DFT results

| Crystal | Symmetry | Theory | Result |
|---|---|---|---|
| FeGaRh$_2$O$_6$ | R3, no. 146 | r2SCAN+U with independent particles and r2SCAN+U's gap | independent-particle electronic dielectric constant 8.27; α(589 nm) 13.70 per μm; theoretical maximum solar cell efficiency for a film 50 nm thick 20.8 % |
| 3C-SiC | F$\bar{4}$3m, no. 216 | DD-RSH-CAM | theoretical bandgap difference (lowest direct − fundamental, DD-RSH-CAM) 3.50 eV |
| CaMg$_2$WN$_4$ | Pmn2$_1$, no. 31 | DFT (r2SCAN) | bulk modulus B 116 GPa |
| InPbBi | I4$_1$md, no. 109 | r2SCAN+rVV10 | volumetric mass density 9.78 g/cm³; energy of cohesion 2.73 eV/atom; total density of states (TDOS) at E$_F$ 0.486 per eV per atom |